Calculated properties

* K₃CuC₄ (R-3m, rhombohedral): r2SCAN theoretical density 2.00 g cm⁻³, energy relative to the most stable decomposition products 234 meV/atom, cohesive energy per atom 4.41 eV atom⁻¹
* B₂CN₂ (R3m, rhombohedral): r²SCAN+rVV10 theoretical density 3.51 g cm⁻³, energy relative to the most stable decomposition products 91 meV/atom, cohesive energy per atom 7.02 eV atom⁻¹
* CrRh (Pmma, orthorhombic): r2SCAN theoretical density 9.53 g cm⁻³, energy relative to the most stable decomposition products -56 meV/atom, cohesive energy per atom 4.62 eV atom⁻¹, density of states at the Fermi level 0.85 per eV per atom
* Mg2Cu3Si (P63/mmc): r2SCAN theoretical density 5.30 g cm⁻³, energy relative to the most stable decomposition products -74 meV/atom, cohesive energy per atom 3.54 eV atom⁻¹, density of states at the Fermi level 0.20 per eV per atom
* KScP₂O₇ (P312, trigonal): r2SCAN theoretical density 2.90 g cm⁻³, energy relative to the most stable decomposition products 56 meV/atom, cohesive energy per atom 5.68 eV atom⁻¹
* Cs₅S₂Cl (I4/mcm, tetragonal): r²SCAN+rVV10 theoretical density 4.12 g cm⁻³, energy relative to the most stable decomposition products 47 meV/atom, cohesive energy per atom 2.92 eV atom⁻¹
* CsFeTiO₄ (F-43m, cubic): r2SCAN theoretical density 3.33 g cm⁻³, cohesive energy per atom 5.51 eV atom⁻¹
* Cs5LiSb2 (R-3m), no spin: PBE theoretical density 3.92 g cm⁻³, cohesive energy per atom 1.74 eV atom⁻¹
* KLu₂AuO₄ (P-6m2, hexagonal): r²SCAN+rVV10 theoretical density 8.88 g cm⁻³, cohesive energy per atom 5.92 eV atom⁻¹
* Mn₂Pt (Pnma, orthorhombic): r2SCAN theoretical density 11.51 g cm⁻³, energy relative to the most stable decomposition products 3 meV/atom, cohesive energy per atom 4.61 eV atom⁻¹, density of states at the Fermi level 0.38 per eV per atom
* Lu₂HfN₃Br (R-3m, rhombohedral): r²SCAN+rVV10 theoretical density 9.98 g cm⁻³, energy relative to the most stable decomposition products 80 meV/atom, cohesive energy per atom 6.52 eV atom⁻¹
* Hf3TiTe2 (C2/m): r²SCAN+rVV10 theoretical density 10.14 g cm⁻³, energy relative to the most stable decomposition products 47 meV/atom, cohesive energy per atom 5.54 eV atom⁻¹, density of states at the Fermi level 0.58 per eV per atom